DFT results

| Compound | Space group | Case | Functional | Result |
|---|---|---|---|---|
| Ag1 Nb1 Pd1 | I4mm, #107 | - | rSCAN | mean Fermi velocity 1.980 10⁵ m/s |
| C4 Ga4 Si1 | P6$_3$mc, #186 | lattice parameters set to Al$_4$SiC$_4$ values | r²SCAN | mean distance to the nearest neighbour 1.927 Å; mean distance from the Ga site to its first shell of neighbours 2.031 Å |
| Ag1 La1 O8 S1 Se1 | P3m1, #156 | - | evGW@r2SCAN | calculated smallest direct gap 7.230 eV |
| TiMoCr2N4 | Pmm2 | at 4.5 GPa | GGA-PBEsol | calculated band gap 0.00 eV |